## In2Al3YN6 (#156)
PBEsol results
density: 6.246 g/cm³
mean distance to the nearest neighbour: 2.169 Å
lattice constant a: 3.115 Å
lattice constant c: 15.30 Å
mean distance from the In site to its 6 nearest neighbours: 2.285 Å